Computed values

Crystal; Case; Theory; Remark; ⁶⁷Zn quadrupole coupling constant (C_Q) [MHz]
In-Zn-O in the amorphous phase (In:Zn at. ratio 1:5); "Zn atom (bonded to 4 O; 2.97 Å from the defect) at interstitial H (charge -1; as H on metal; nearest metals Zn at 1.7 Å, In at 1.9 Å, Zn at 2.7 Å, Zn at 2.8 Å and Zn at 3.0 Å)"; HSE06 on r2SCAN geometries; "such values missed their lab check; a learned potential made the glass; usually not the lowest form at this charge; includes a lasting rearrangement of the glass"; -16.0